Computed values

At the r²SCAN+rVV10 level, a surface Cu atom (bonded to H and 8 Cu; level with the adsorbate-free surface's top heavy atom; one of 4 alike) beside adsorbed atomic H on bare Cu(100) (coverage 0.99 per nm²) shows a length of the Cu–H bond of 1.86 Å, a shortest Cu–Cu bond length of 2.48 Å and a maximum Cu–Cu bond length of 2.53 Å.